Nb2W2AlC3 [P63/mmc], (10-12) surface; DFT (r2SCAN); surface energy: 2.03 J/m2
Cu4ZnSn [#216]; DFT (r2SCAN); mean linear thermal expansion at 300 K in the full quasi-harmonic approximation by r2SCAN: 28.0 10⁻⁶/K; share of the positive part of the expansion at 300 K that modes with a negative Grüneisen parameter cancel, by r2SCAN: 0.00 %
Sr2PbNbO6 [#14]; r2SCAN, from the Fermi surface; mean plasma frequency: 2.47 eV
ThSi3O8 [C2/m]; DFT (r2SCAN); volume: 11.3 Å³/atom
Tl2InGaTe4 [#132]; r2SCAN+rVV10; net magnetic moment: 0.00 μB/atom
LiAlTiO4 [#62]; r2SCANh (remark: without LO-TO splitting); highest zone-center phonon frequency: 849 cm-1
Cu2BeSnTe4 [I-4]; r2SCAN+rVV10; lattice thermal conductivity in its best direction at 300 K by the Boltzmann equation in r2SCAN: 9.79 W/(m K)
TeSe2 [#5]; hybrid DFT (HSE06); calculated least direct gap: 1.25 eV
Rb2HfO3(010) surface [#11]; DFT (r2SCAN); surface energy: 0.33 J/m2
Cs2Sn2O3 [#199]; hybrid DFT (HSE06); calculated band gap: 2.14 eV
FeF3 [#227], temperature: 300; Boltzmann equation in PET-OMat, on a structure that the potential relaxed and DFT didn't (remark: without scattering by spins); lattice thermal conductivity along b at 300 K by the Boltzmann equation in a learned potential: 4.81 W/(m K); lattice thermal conductivity along c at 300 K by the Boltzmann equation in a learned potential: 4.81 W/(m K)
KZnCrO4F [#2]; DFT (r2SCAN); lattice thermal conductivity along a at 300 K by the Boltzmann equation in r2SCAN: 1.76 W/(m K); lattice thermal conductivity along b at 300 K by the Boltzmann equation in r2SCAN: 1.57 W/(m K); lattice thermal conductivity along c at 300 K by the Boltzmann equation in r2SCAN: 1.93 W/(m K); free path beyond which half of the heat is carried at 300 K by the Boltzmann equation in r2SCAN: 6.1 nm; mean lattice thermal conductivity with one isotope of each element at 300 K by the Boltzmann equation in r2SCAN: 1.74 W/(m K); share of the heat-carrying phonons' scattering that is by four-phonon collisions at 300 K by the Boltzmann equation in r2SCAN: 14.8 %
CdZnInOF5 [#7]; r2SCAN+rVV10, without spin-orbit coupling, over all directions; mean electron effective mass: 0.39 m_e
AlGe2Te [#164], carriers: both; HSE06 with spin-orbit coupling where it matters, at 300 K; density-of-states mass of the electrons in HSE06: 0.50 mₑ; density-of-states mass of the holes in HSE06: 0.39 mₑ
TlCuCd2Sb2Se6 [I-42m], temperature: 300; Boltzmann equation in the hybrid HSE06; mean lattice thermal conductivity at 300 K by the Boltzmann equation in HSE06: 0.25 W/(m K); lattice thermal conductivity in its worst direction at 300 K by the Boltzmann equation in HSE06: 0.23 W/(m K); ratio of the best direction's lattice thermal conductivity to the worst's at 300 K by the Boltzmann equation in HSE06: 1.23; mean width of the phonons, as a share of their frequency, in HSE06 at 300 K: 7.1 %; share of the lattice thermal conductivity that is tunnelling between modes in HSE06 at 300 K: 60 %
NaSrMgGaSe4 [I-4]; DFT (r2SCAN); volume: 26.2 Å³/atom